DFT-HSE06 gives Ca-doped, O-deficient Pca2_1 ZrO2 with Ca on 3.12% of cation sites and O vacancies on 1.56% (charge-compensating) plus 1.56% (uncompensated) of the O sites (cell and ions relaxed to zero stress, single Zr31CaO62 SQS cell) (remark: not checked against measurements) a mean strain-clamped static permittivity, electronic plus ionic of 25.2, a tr(ε∞)/3 of 4.78, a clamped static relative permittivity along a (long axis) of 21.1, a static dielectric tensor component ε22 at constant strain of 26.3 and a static dielectric tensor component ε33 at fixed strain, with 3 along the polar axis c of 28.2.
DFT (LDA) gives polar orthorhombic (Pca21) Hf0.5Zr0.5O2 with Lu on 6.25% of the cation sites and compensating vacancies on 1.56% of the O sites ((111) film, equibiaxial strain +2%, one SQS realization, cell contents Hf15Zr15Lu2O63) (remark: not checked against measurements) a mean strain-clamped static permittivity, electronic plus ionic of 25.5, a static relative permittivity εr along the film normal at constant strain of 24.4, a tr(ε∞)/3 of 5.24, a clamped static relative permittivity along a (long axis) of 21.2, a static dielectric tensor component ε22 at constant strain of 26.9 and a static dielectric tensor component ε33 at fixed strain, with 3 along the polar axis c of 28.2.
DFT-PBEsol predicts that C-doped tetragonal Hf0.5Zr0.5O2 (P42/nmc) with 6.25% of the cation sites substituted (cell and ions relaxed to zero stress, single Hf15Zr15C2O64 SQS cell) (remark: the same calculation in r2SCAN+rVV10 missed its lab check; the tetragonal cell is distorted, and is tetragonal only on average) has a mean strain-clamped static permittivity, electronic plus ionic of 29.0, a lowest principal clamped static permittivity ε^S of 23.3, an intermediate principal clamped static permittivity ε^S of 29.9 and a largest eigenvalue of the static dielectric tensor at fixed strain of 33.8.
DFT-r2SCAN predicts that monoclinic Hf0.5Zr0.5O2, space group P21/c, doped with zinc (3.12% of cation sites) and containing 1.56% compensating oxygen vacancies (in-plane cell vectors of the polar phase's (001) plane scaled by -2% biaxial strain, own orientation of lowest energy, one special quasi-random Zr16Hf15ZnO63 cell) (remark: not checked against measurements) has a mean strain-clamped static permittivity, electronic plus ionic of 17.9, a static κ normal to the film at fixed strain, long axis out-of-plane, 2-fold axis in-plane of 15.6, a tr(ε∞)/3 of 4.70, a lowest principal clamped static permittivity ε^S of 15.1, an intermediate principal clamped static permittivity ε^S of 19.0 and a largest eigenvalue of the static dielectric tensor at fixed strain of 19.6.
DFT-PBEsol predicts that rutile-type TiO2 with 1 Si substituted for Ti per 8 formula units ((110)-oriented film under 0% biaxial strain, space group C2/m, axes of the ideal rutile cell with a ≤ b, single domain, 0 K, constant strain) (remark: the same calculation in r2SCAN+rVV10 missed its lab check; for one orientation of the dopants; undoped rutile TiO2 comes out much too soft) has an average static dielectric constant of 109, a zero-frequency dielectric constant for E ⊥ film plane of 77.0, a zero-frequency relative permittivity along a of 88.8, a static dielectric tensor component εbb of 88.8 and a c-axis static κ of 149.
DFT-PBEsol gives polar orthorhombic (Pca21) HfO2 with Ba on 3.12% of the cation sites and compensating vacancies on 1.56% of the O sites ((111) film, equibiaxial strain 0%, one SQS realization, cell contents Hf31BaO63) (remark: not checked against measurements) a mean strain-clamped static permittivity, electronic plus ionic of 22.6, a static relative permittivity εr along the film normal at constant strain of 22.8, a tr(ε∞)/3 of 5.12, a clamped static relative permittivity along a (long axis) of 20.4, a static dielectric tensor component ε22 at constant strain of 24.1 and a static dielectric tensor component ε33 at fixed strain, with 3 along the polar axis c of 23.2.
DFT-PBEsol predicts that Ruddlesden-Popper Sr4Ti3O10 with 1 Al_Ti + 1 Nb_Ti in a supercell of 2 formula units (lowest arrangement found, stress-free, space group Cmmm, the ideal Ruddlesden-Popper cell's axes a ≤ b, single domain at 0 K and fixed strain) (remark: the same calculation in r2SCAN+rVV10 missed its lab check; its symmetry isn't settled) has an average static dielectric constant of 76.4, a zero-frequency relative permittivity along a of 101, a static dielectric tensor component εbb of 101 and a c-axis static κ of 28.0.
r2SCAN+rVV10 with PBEsol's Born charges and ε∞ predicts that TiO2 in the rutile structure ((111) epi film, 25% of full strain to RhO2, SG C2/m, ideal rutile axes a ≤ b, single domain, 0 K, const. strain) (remark: this method missed its lab check; its symmetry isn't settled; undoped rutile TiO2 comes out much too soft) has an average static dielectric constant of 297, a zero-frequency dielectric constant for E ⊥ film plane of 352, a zero-frequency relative permittivity along a of 243, a static dielectric tensor component εbb of 243 and a c-axis static κ of 405.
DFT (LDA) gives P42/nmc-phase Hf0.5Zr0.5O2 whose cation sites are 6.25% Sc and whose O sites are 1.56% vacant, the vacancies compensating the dopant (in-plane cell vectors of the polar phase's (111) plane scaled by -3% biaxial strain, own orientation of lowest energy, one special quasi-random Hf15Zr15Sc2O63 cell) (remark: the same calculation in r2SCAN+rVV10 missed its lab check; the tetragonal cell is distorted, and is tetragonal only on average) a mean strain-clamped static permittivity, electronic plus ionic of 22.1, an out-of-plane static permittivity at fixed strain, fourfold axis about 55° from the film normal of 19.6, a lowest principal clamped static permittivity ε^S of 17.0, an intermediate principal clamped static permittivity ε^S of 22.5 and a largest eigenvalue of the static dielectric tensor at fixed strain of 26.8.
r2SCAN+rVV10 with PBEsol's Born charges and ε∞ predicts that a (110) superlattice of rutile TiO2 and SnO2 (1 and 3 cation planes in turn, stress-free, space group Pm, the ideal rutile cell's axes a ≤ b, single domain at 0 K and fixed strain) (remark: this method missed its lab check; undoped rutile TiO2 comes out much too soft) has an average static dielectric constant of 27.6, an out-of-plane static relative permittivity of 15.8, a zero-frequency relative permittivity along a of 16.8, a static dielectric tensor component εbb of 16.8 and a c-axis static κ of 49.2.
DFT-PBEsol predicts that polar orthorhombic (Pca21) HfO2 with Er on 6.25% of the cation sites and compensating vacancies on 1.56% of the O sites ((111) film, equibiaxial strain -2%, one SQS realization, cell contents Hf30Er2O63) (remark: not checked against measurements) has a mean strain-clamped static permittivity, electronic plus ionic of 21.2, a static relative permittivity εr along the film normal at constant strain of 22.3, a tr(ε∞)/3 of 5.08, a clamped static relative permittivity along a (long axis) of 18.8, a static dielectric tensor component ε22 at constant strain of 22.7 and a static dielectric tensor component ε33 at fixed strain, with 3 along the polar axis c of 22.2.
DFT (LDA) predicts that rutile-type TiO2 with 1 Si substituted for Ti per 8 formula units ((110) film clamped to the lattice of RuO2, space group P1, the ideal rutile cell's axes a ≤ b, single domain at 0 K and fixed strain) (remark: the same calculation in r2SCAN+rVV10 missed its lab check; a very soft mode makes the permittivity uncertain normal to the film; for one orientation of the dopants; the cell is polar, so this may be a frozen ferroelectric's response; undoped rutile TiO2 comes out much too soft) has an average static dielectric constant of 174, a zero-frequency dielectric constant for E ⊥ film plane of 108, a zero-frequency relative permittivity along a of 121, a static dielectric tensor component εbb of 158 and a c-axis static κ of 242.
DFT-HSE06 predicts that the tetragonal P42/nmc phase of HfO2 with Gd (12.5% of cation sites) and Si (6.25% of cation sites), charge-balanced by vacancies on 3.12% of the O sublattice (cell and ions relaxed to zero stress, single Hf26Gd4Si2O62 SQS cell) (remark: the same calculation in r2SCAN+rVV10 missed its lab check; the tetragonal cell is distorted, and is tetragonal only on average) has a mean strain-clamped static permittivity, electronic plus ionic of 24.4, a lowest principal clamped static permittivity ε^S of 20.9, an intermediate principal clamped static permittivity ε^S of 25.5 and a largest eigenvalue of the static dielectric tensor at fixed strain of 26.8.
r2SCAN+rVV10 predicts that monoclinic Hf0.5Zr0.5O2, space group P21/c, doped with magnesium (3.12% of cation sites) and containing 1.56% compensating oxygen vacancies (in-plane cell vectors of the polar phase's (001) plane scaled by +1% biaxial strain, own orientation of lowest energy, one special quasi-random Zr16Hf15MgO63 cell) (remark: not checked against measurements) has a mean strain-clamped static permittivity, electronic plus ionic of 18.8, a static κ normal to the film at fixed strain, long axis out-of-plane, 2-fold axis in-plane of 15.7, a tr(ε∞)/3 of 4.69, a lowest principal clamped static permittivity ε^S of 15.4, an intermediate principal clamped static permittivity ε^S of 20.4 and a largest eigenvalue of the static dielectric tensor at fixed strain of 20.7.
DFT-HSE06 gives monoclinic (P21/c) ZrO2 with Al on 6.25% of the cation sites and W on 3.12% of the cation sites (stress-free, one quasi-random Zr29Al2WO64 cell) a mean strain-clamped static permittivity, electronic plus ionic of 19.7, a lowest principal clamped static permittivity ε^S of 16.4, an intermediate principal clamped static permittivity ε^S of 20.2 and a largest eigenvalue of the static dielectric tensor at fixed strain of 22.4.
DFT-PBEsol gives BaTiO3 (perovskite, 8 f.u. cell, 6 Sn in place of Ti) (single quasirandom supercell, lattice fixed at its zero-stress parameters, P4mm phase, a ≤ b ≤ c in pseudocubic notation, single-domain state at 0 K) (remark: the same calculation in r2SCAN+rVV10 missed its lab check) an average static dielectric constant of 27.1, a zero-frequency relative permittivity along a of 29.4, a static dielectric tensor component εbb of 29.4 and a c-axis static κ of 22.4.
DFT (LDA) gives polar orthorhombic (Pca21) Hf0.5Zr0.5O2 with Ca on 3.12% of the cation sites and compensating vacancies on 1.56% of the O sites ((001) film, equibiaxial strain +3%, one SQS realization, cell contents Zr16Hf15CaO63) (remark: not checked against measurements) a mean strain-clamped static permittivity, electronic plus ionic of 26.4, a static relative permittivity εr along the film normal at constant strain of 26.7, a tr(ε∞)/3 of 5.26, a clamped static relative permittivity along a (long axis) of 22.2, a static dielectric tensor component ε22 at constant strain of 30.2 and a static dielectric tensor component ε33 at fixed strain, with 3 along the polar axis c of 26.7.
DFT (LDA) predicts that polar orthorhombic (Pca21) HfO2 with Ba on 6.25% of the cation sites and compensating vacancies on 3.12% of the O sites (cell and ions relaxed to zero stress, single Hf30Ba2O62 SQS cell) has a mean strain-clamped static permittivity, electronic plus ionic of 21.7, a clamped static relative permittivity along a (long axis) of 20.0, a static dielectric tensor component ε22 at constant strain of 22.2 and a static dielectric tensor component ε33 at fixed strain, with 3 along the polar axis c of 22.8.
DFT-r2SCAN predicts that t-HfO2 (space group P42/nmc) with 6.25% Al on cation sites, 1.56% compensating V_O and 3.12% uncompensated V_O, each per O site (cell and ions relaxed to zero stress, single Hf30Al2O61 SQS cell) (remark: the same calculation in r2SCAN+rVV10 missed its lab check; the tetragonal cell is distorted, and is tetragonal only on average) has a mean strain-clamped static permittivity, electronic plus ionic of 26.8, a lowest principal clamped static permittivity ε^S of 20.7, an intermediate principal clamped static permittivity ε^S of 28.7 and a largest eigenvalue of the static dielectric tensor at fixed strain of 31.0.
DFT-PBEsol predicts that gadolinium- and scandium-doped Pca2_1 HfO2 with the two dopants on 6.25% and 6.25% of the cation sites respectively and 3.12% of the O sites vacant for charge compensation (cell and ions relaxed to zero stress, single Hf28Gd2Sc2O62 SQS cell) has a mean strain-clamped static permittivity, electronic plus ionic of 22.5, a clamped static relative permittivity along a (long axis) of 20.1, a static dielectric tensor component ε22 at constant strain of 23.3 and a static dielectric tensor component ε33 at fixed strain, with 3 along the polar axis c of 24.0.
DFT (LDA) predicts that Ruddlesden-Popper Sr2TiO4 with 2 Al for Ti and 1 O vacancy in 4 formula units (lowest arrangement found, stress-free, space group Cmmm, the ideal Ruddlesden-Popper cell's axes a ≤ b, single domain at 0 K and fixed strain) (remark: the same calculation in r2SCAN+rVV10 missed its lab check) has an average static dielectric constant of 30.4, a zero-frequency relative permittivity along a of 39.0, a static dielectric tensor component εbb of 38.9 and a c-axis static κ of 13.3.
DFT-HSE06 gives tetragonal (P42/nmc) ZrO2 with Y on 12.5% of the cation sites and compensating vacancies on 3.12% of the O sites, with the dopants filling adjacent cation planes in turn, normal to the polar phase's a axis (Zr28Y4O62 supercell, zero stress) (remark: the same calculation in r2SCAN+rVV10 missed its lab check; the tetragonal cell is distorted, and is tetragonal only on average) a mean strain-clamped static permittivity, electronic plus ionic of 35.5, a lowest principal clamped static permittivity ε^S of 23.7, an intermediate principal clamped static permittivity ε^S of 33.9 and a largest eigenvalue of the static dielectric tensor at fixed strain of 48.8.
DFT (LDA) gives Ti-doped tetragonal ZrO2 (P42/nmc) with 6.25% of the cation sites substituted (in-plane cell vectors of the polar phase's (111) plane scaled by +3% biaxial strain, own orientation of lowest energy, one special quasi-random Zr30Ti2O64 cell) (remark: the same calculation in r2SCAN+rVV10 missed its lab check; the tetragonal cell is distorted, and is tetragonal only on average) a mean strain-clamped static permittivity, electronic plus ionic of 41.7, an out-of-plane static permittivity at fixed strain, fourfold axis about 55° from the film normal of 27.9, a lowest principal clamped static permittivity ε^S of 20.1, an intermediate principal clamped static permittivity ε^S of 34.3 and a largest eigenvalue of the static dielectric tensor at fixed strain of 70.7.
DFT-r2SCAN predicts that monoclinic HfO2, space group P21/c, doped with lanthanum (6.25% of cation sites) and containing 1.56% compensating oxygen vacancies (in-plane cell vectors of the polar phase's (001) plane scaled by -3% biaxial strain, own orientation of lowest energy, one special quasi-random Hf30La2O63 cell) (remark: not checked against measurements) has a mean strain-clamped static permittivity, electronic plus ionic of 17.6, a static κ normal to the film at fixed strain, long axis out-of-plane, 2-fold axis in-plane of 15.7, a tr(ε∞)/3 of 4.60, a lowest principal clamped static permittivity ε^S of 15.4, an intermediate principal clamped static permittivity ε^S of 18.3 and a largest eigenvalue of the static dielectric tensor at fixed strain of 19.3.
DFT-r2SCAN gives the tetragonal P42/nmc phase of ZrO2 with Gd (12.5% of cation sites) and Ti (6.25% of cation sites), charge-balanced by vacancies on 3.12% of the O sublattice (cell and ions relaxed to zero stress, single Zr26Gd4Ti2O62 SQS cell) (remark: the same calculation in r2SCAN+rVV10 missed its lab check; the tetragonal cell is distorted, and is tetragonal only on average; the cell is held, and may deform if free) a mean strain-clamped static permittivity, electronic plus ionic of 39.6, a lowest principal clamped static permittivity ε^S of 29.0, an intermediate principal clamped static permittivity ε^S of 40.9 and a largest eigenvalue of the static dielectric tensor at fixed strain of 48.8.
DFT-PBEsol predicts that Ti-doped tetragonal Hf0.5Zr0.5O2 (P42/nmc) with 37.5% of the cation sites substituted (cell and ions relaxed to zero stress, single Ti12Hf10Zr10O64 SQS cell) (remark: the same calculation in r2SCAN+rVV10 missed its lab check; the tetragonal cell is distorted, and is tetragonal only on average) has a mean strain-clamped static permittivity, electronic plus ionic of 45.1, a lowest principal clamped static permittivity ε^S of 22.6, an intermediate principal clamped static permittivity ε^S of 48.3 and a largest eigenvalue of the static dielectric tensor at fixed strain of 64.3.
DFT-PBEsol predicts that P42/nmc-phase HfO2 whose cation sites are 3.12% Mg and whose O sites are 1.56% vacant, the vacancies compensating the dopant (in-plane cell vectors of the polar phase's (001) plane scaled by -2% biaxial strain, own orientation of lowest energy, one special quasi-random Hf31MgO63 cell) (remark: the same calculation in r2SCAN+rVV10 missed its lab check; the tetragonal cell is distorted, and is tetragonal only on average; the cell is held, and may deform if free; functionals disagree widely) has a mean strain-clamped static permittivity, electronic plus ionic of 52.9, a total (electronic + ionic) out-of-plane dielectric constant at fixed strain, with the fourfold axis normal to the film of 19.6, a lowest principal clamped static permittivity ε^S of 19.4, an intermediate principal clamped static permittivity ε^S of 60.7 and a largest eigenvalue of the static dielectric tensor at fixed strain of 78.7.
DFT-PBEsol predicts that rutile-type TiO2 with 3 Ge substituted for Ti per 8 formula units (one quasi-random cell, stress-free, space group C2/m, the ideal rutile cell's axes a ≤ b, single domain at 0 K and fixed strain) (remark: the same calculation in r2SCAN+rVV10 missed its lab check; undoped rutile TiO2 comes out much too soft) has an average static dielectric constant of 55.3, a zero-frequency relative permittivity along a of 59.7, a static dielectric tensor component εbb of 59.7 and a c-axis static κ of 46.4.
r2SCAN+rVV10 predicts that P42/nmc-phase ZrO2 whose cation sites are 6.25% Lu and whose O sites are 1.56% vacant, the vacancies compensating the dopant (cell and ions relaxed to zero stress, single Zr30Lu2O63 SQS cell) (remark: this method missed its lab check) has a mean strain-clamped static permittivity, electronic plus ionic of 40.9, a lowest principal clamped static permittivity ε^S of 20.4, an intermediate principal clamped static permittivity ε^S of 50.8 and a largest eigenvalue of the static dielectric tensor at fixed strain of 51.5.
DFT (LDA) gives a rocksalt-structured MgO/BeO superlattice with (111) interfaces (cation planes per layer: 3/1, cell: stress-free, space group: C2/m, axes: pseudocubic a ≤ b ≤ c, T: 0 K, single domain, constant strain) (remark: not checked against measurements; the rock-salt cell is probably only metastable; r2SCAN+rVV10 misses the rise in permittivity seen in real (Be,Mg)O films) an average static dielectric constant of 10.6, an out-of-plane static relative permittivity of 10.5, a zero-frequency relative permittivity along a of 8.46, a static dielectric tensor component εbb of 11.7 and a c-axis static κ of 11.7.
DFT-HSE06 predicts that the tetragonal P42/nmc phase of Hf0.5Zr0.5O2 with Al (12.5% of cation sites) and Ce (6.25% of cation sites), charge-balanced by vacancies on 3.12% of the O sublattice (cell and ions relaxed to zero stress, single Hf13Zr13Al4Ce2O62 SQS cell) (remark: the same calculation in r2SCAN+rVV10 missed its lab check; the tetragonal cell is distorted, and is tetragonal only on average) has a mean strain-clamped static permittivity, electronic plus ionic of 26.0, a lowest principal clamped static permittivity ε^S of 20.8, an intermediate principal clamped static permittivity ε^S of 26.4 and a largest eigenvalue of the static dielectric tensor at fixed strain of 30.9.
DFT-HSE06 gives ZrO2 in the tetragonal P42/nmc phase with 3.12% lanthanum and 3.12% tantalum substitution on the cation sublattice (cell and ions relaxed to zero stress, single Zr30LaTaO64 SQS cell) (remark: the same calculation in r2SCAN+rVV10 missed its lab check) a mean strain-clamped static permittivity, electronic plus ionic of 60.7, a lowest principal clamped static permittivity ε^S of 19.3, an intermediate principal clamped static permittivity ε^S of 74.1 and a largest eigenvalue of the static dielectric tensor at fixed strain of 88.8.